{"compound": "reaction Mo(N(CH3)2)4* + O* → Mo(CH3NCH2)(N(CH3)2)3* + OH* on Mo(321)", "method": "optB88-vdW//rev-vdW-DF2", "remark": "the same calculation in rev-vdW-DF2 missed its lab check", "activation barrier from the separately adsorbed reactants [eV]": 0.95}